Calculated properties

Calculations on the (101̄0) facet of LaRh₃B₂ in P6/mmm (LaRh termination above B) with r2SCAN yield a work function of 3.85 eV.